Compound & Case & Functional & ⁷³Ge quadrupolar coupling constant [MHz] & Quadrupolar asymmetry parameter η$_Q$ & Voronoi spin population of the atom [electrons] & N$_s$↑ − N$_s$↓ in the atom's PAW sphere [electrons] & PAW-sphere p spin population of the atom [electrons] \\
\hline
rutile germania & Ru dopant on a Ge site ($\mathrm{Ru_{Ge}}$), charge 0, spin 1, about D2h symmetry, nucleus: Ge with 6 O at 1.88 to 1.91 Å, 3.44 Å from the atom with the most spin, mean of 4 alike & HSE06 hybrid DFT & 15.6 & 0.38 & -0.001 & -0.001 & -0.001 \\